When tetragonal La2MgPd (No. 123) is calculated with r2SCAN, the average Bader charge of La is 1.06 e, the average Bader charge of Mg is -0.46 e and the average Bader charge of Pd is -1.67 e. We ran r2SCAN on rhombohedral BaSr2Zn9 (No. 166) and found that its average Bader charge of Ba is 1.12 e, its average Bader charge of Sr is 1.25 e and its average Bader charge of Zn is -0.40 e. When NaTaN2 (R-3m) is calculated with r2SCAN, the average Bader charge of Na is 0.85 e, the average Bader charge of Ta is 2.61 e and the average Bader charge of N is -1.73 e. When monoclinic Sr2AuSi2 (No. 12) is calculated with r2SCAN, the average Bader charge of Sr is 1.38 e, the average Bader charge of Au is -1.23 e and the average Bader charge of Si is -0.76 e. We ran r2SCAN on perovskite gadolinium scandium oxide and found that its average Bader charge of Gd is 2.14 e, its average Bader charge of Sc is 2.08 e and its average Bader charge of O is -1.40 e. We ran r2SCAN on tetragonal Nb4VGe3 (No. 140) and found that its average Bader charge of Nb is 0.74 e, its average Bader charge of V is 0.70 e and its average Bader charge of Ge is -1.23 e. When rhombohedral NaFe3Cl12 (No. 161) is calculated with r2SCAN+U+rVV10, the average Bader charge of Na is 0.89 e, the average Bader charge of Fe is 1.59 e and the average Bader charge of Cl is -0.47 e. When LaFeCuSi2 (I-4m2) is calculated with r2SCAN, the average Bader charge of La is 1.49 e, the average Bader charge of Fe is -0.02 e, the average Bader charge of Cu is -0.32 e and the average Bader charge of Si is -0.58 e. When triclinic In2SiSe3 (No. 2) is calculated with r2SCAN+rVV10, the average Bader charge of In is 0.59 e, the average Bader charge of Si is 2.20 e and the average Bader charge of Se is -1.12 e. We ran r2SCAN on triclinic Y3AuO6 (No. 2) and found that its average Bader charge of Y is 2.24 e, its average Bader charge of Au is 1.12 e and its average Bader charge of O is -1.30 e. When cubic Fr2AgBiCl6 (No. 225) is calculated with r2SCAN+rVV10, the average Bader charge of Fr is 0.89 e, the average Bader charge of Ag is 0.66 e, the average Bader charge of Bi is 1.71 e and the average Bader charge of Cl is -0.69 e. We ran r2SCAN+rVV10 on monoclinic RbScSnTe3 (No. 11) and found that its average Bader charge of Rb is 0.80 e, its average Bader charge of Sc is 1.71 e, its average Bader charge of Sn is 0.49 e and its average Bader charge of Te is -1.00 e.